DFT results

ZnInGaTe2Se2 [P1] by r2SCAN+rVV10 → Se rms displacement from equilibrium along a, ⟨u_a²⟩^(1/2), at 298 K 0.111 Å, root mean square displacement (RMSD) of Se along the crystallographic b axis at 298 K 0.115 Å, u<sub>rms</sub>,∥c(Se, 298 K) 0.107 Å
Ti<sub>0.9</sub>La<sub>0.1</sub>O<sub>1.95</sub> deposited on 4H-SiC by r2SCAN with hybrid band edges (remark: a learned potential made the glass; this method failed a lab check: barrier for electrons) → conduction-edge offset (barrier for electrons) -0.31 eV
TlAgTiF6 [P3] by r2SCAN shifted to the HSE06 gap → index of refraction at 589 nm for light polarized perpendicular to the c-axis 1.73, index of refraction along c at a wavelength of 589 nm 1.70
InAsO3 [R3m], holes by HSE06 + spin-orbit coupling → Seebeck coefficient S at T = 600 K and doping concentration 1e+18 cm⁻³ 842 uV/K, Seebeck coefficient S at T = 600 K and doping concentration 1e+19 cm⁻³ 644 uV/K, Seebeck coefficient S at T = 600 K and doping concentration 1e+20 cm⁻³ 446 uV/K, Seebeck coefficient S at T = 600 K and doping concentration 1e+21 cm⁻³ 249 uV/K
orthorhombic Pu<sub>2</sub>TlS<sub>6</sub> [Immm] by HSE06 → calculated E<sub>gap</sub> 0.3 eV
Y6IrBi2 [P-62m] by r2SCAN+rVV10 → principal component of the electric field gradient at the iridium site 22.2 ×10²¹ V/m², EFG asymmetry (Ir) 0.00, magnitude of the Ir quadrupole coupling constant 437 MHz, maximum iridium nuclear quadrupole resonance (NQR) frequency 219 MHz
monoclinic URb<sub>5</sub>O<sub>6</sub> [C2/m] by r2SCAN shifted to the HSE06 gap → static electronic birefringence 0.064
amorphous Hf<sub>25</sub>Ni<sub>55</sub>Zr<sub>20</sub> by r²SCAN (remark: a learned potential made the glass; the density missed its lab check) → Young's modulus of elasticity 82.721 GPa, mean coordination by solid-angle shells 12.003, mean bond length by solid-angle shells 2.801 Å
orthorhombic NaKS [Pnma], K self-interstitial, in the growth limit that most favours this defect by r2SCAN with HSE06 band edges → E<sub>form</sub> (E<sub>F</sub> at midgap) 0.87 eV
tetragonal Al<sub>2</sub>AuNi [P4/mmm], 197Au Mössbauer effect by r²SCAN → Au quadrupole splitting -0.04 mm/s, principal component of the electric field gradient at the gold site -0.38 ×10²¹ V/m², EFG asymmetry (Au) 0.00
AgMn2SnSe4 [I-42m] by r2SCAN+rVV10 → Fermi-level spin polarization -91 %
tetragonal Ga<sub>2</sub>Ir<sub>2</sub>FeMnTi<sub>2</sub> [P-4m2] by r2SCAN + spin-orbit coupling → orbital moment per Mn atom (M ∥ c) 0.049 μB, orbital moment per Fe atom (M ∥ c) 0.049 μB, orbital magnetic moment of titanium with spins along the a axis 0.010 μB, orbital magnetic moment of manganese with spins along the a axis 0.033 μB, orbital magnetic moment of iron with spins along the a axis 0.061 μB
SrBiO2Br [Cmcm], Sn on Bi's site, in the growth that favours it most by r2SCAN with HSE06 band edges → E<sub>form</sub> at the VBM (q = +1) -0.54 eV
tetragonal Ni<sub>14</sub>MnCr [P4/mmm] by r2SCAN + spin-orbit coupling → MAE density -0.51 MJ/m³, magneto-crystalline anisotropy energy E<sub>MCA</sub> -0.035 meV per magnetic atom
monoclinic AmK<sub>2</sub>O<sub>3</sub> [C2/m] by r²SCAN → m(Am) 4.66 μB
La3Mg3Co2 [C2/m] by r²SCAN → average spin moment m<sub>s</sub> per Co site including the moments it induces 0.52 μB
cubic CaFrBO<sub>3</sub> [P2<sub>1</sub>3], temperature: 300 K by r²SCAN → κ<sub>ph</sub> 1.5 W/m-K, isotopically pure κ<sub>ph</sub> 1.5 W/m-K, lattice thermal diffusivity 0.92 mm²/s, C<sub>v</sub>-weighted anharmonic phonon linewidth as % of frequency 2.8
F6 K1 Rb2 [No. 38] by r2SCAN shifted to the HSE06 gap → refractive index n along [100] at λ = 589 nm 1.35, refractive index along the b axis at 589 nm 1.98, index of refraction along c at a wavelength of 589 nm 1.35
tetragonal Ca<sub>2</sub>Ge<sub>7</sub>O<sub>16</sub> [P-4b2], Sb dopant on a Ge site, on the 8i (0.07, 0.19, 0.49) site by DD-RSH-CAM → (1+/1-) charge transition level above the VBM 5.37 eV, (1+/1-) charge transition level below the CBM 1.98 eV
SrCrMnP2 [I-4m2] by r2SCAN + spin-orbit coupling → orbital moment per Mn atom (M ∥ c) 0.011 μB, orbital magnetic moment of chromium with spins along the a axis -0.015 μB, orbital magnetic moment of manganese with spins along the a axis 0.010 μB
orthorhombic IrSc<sub>3</sub>Si<sub>3</sub> [Pnma], 193Ir Mössbauer effect by r²SCAN → Ir quadrupole splitting 0.91 mm/s, principal component of the electric field gradient at the iridium site 5.59 ×10²¹ V/m², EFG asymmetry (Ir) 0.60
orthorhombic rubidium molybdenyl iodate [Pna2<sub>1</sub>], S dopant on an O site, site 4a: 0.22 0.39 0.68 by r2SCAN with HSE06 band edges (remark: further charges may be stable) → (4+/0) charge transition level above the VBM 1.80 eV, (4+/0) charge transition level below the CBM 1.95 eV
Ba3IrPt [R-3m], 193Ir Mössbauer spectrum by r2SCAN+rVV10 → Ir quadrupole splitting 3.14 mm/s, principal component of the electric field gradient at the iridium site 20.4 ×10²¹ V/m², EFG asymmetry (Ir) 0.00
cubic Ge<sub>3</sub>Sb<sub>4</sub>O<sub>12</sub> [I-43d], temperature: 300 K by r²SCAN → phonon frequency below which 50% of the heat is carried for a grain size of 100 nm 39 cm^-1, phonon frequency below which 90% of the heat is carried for a grain size of 100 nm 142 cm^-1